Simulation summary

compound & system & method & ¹⁴N isotropic hyperfine coupling constant [MHz] & axial part b of the ¹⁴N hyperfine interaction (A∥ = a$_{iso}$ + 2b) [MHz] & ¹⁴N quadrupole coupling constant e²qQ/h [MHz] & EFG asymmetry parameter η & spin density integrated over the atom's Voronoi cell [electrons] & net p-electron spin within the atom's projector augmented-wave sphere [electrons] \\
\hline
wurtzite aluminium nitride & Tc$_{\mathrm{Al}}$ center, charge +1, spin 1/2, about Cs symmetry, nucleus: N with 1 Tc at 1.90 Å and 3 Al at 1.92 to 1.95 Å, 1.9 Å from the atom with the most spin & DFT-HSE06 & -1.09 & 4.02 & 0.70 & 0.49 & 0.070 & 0.035 \\